crystal & system & theory & remark & result \\
\hline
V_O with added Se near the a-SiO$_{2}$/a-InGaZnO$_{4}$ interface & in the amorphous InGaZnO$_{4}$, 0.8 Å away from interface 1 & DFT (r2SCAN) & one site in one model; a metastable level in HSE06; the glass itself may hold the carrier; the same calculation in HSE06 missed its lab check & transition level above valence band of amorphous InGaZnO4 (+2/+1) 1.17 eV; transition level above valence band of amorphous InGaZnO4 (+1/0) 0.89 eV \\
single oxygen vacancy with an added SH unit near the amorphous Al$_{2}$O$_{3}$/amorphous InGaZnO$_{4}$ heterointerface & in the amorphous InGaZnO$_{4}$, 0.2 Å away from interface 1 & DFT (r2SCAN) & one site in one model; a metastable level in HSE06; the glass itself may hold the carrier; the passivant doesn't stay bonded at the defect; an unsure charge correction; its depth differs with its charge; the same calculation in HSE06 missed its lab check & transition level above valence band of amorphous InGaZnO4 (+5/+4) 1.36 eV; transition level above valence band of amorphous InGaZnO4 (+4/+3) 0.35 eV \\
C on O's site near the interface of amorphous HfO2 on amorphous InGaZnO4 & 6.7 Å into the amorphous InGaZnO4 from interface 1 & hybrid DFT (HSE06) & one site in one model; one charge is only metastable; the glass itself may hold the carrier; includes a wider rearrangement of the stack; an unsure charge correction; this method missed its lab check & transition level above valence band of amorphous InGaZnO4 (+6/+2) 3.06 eV \\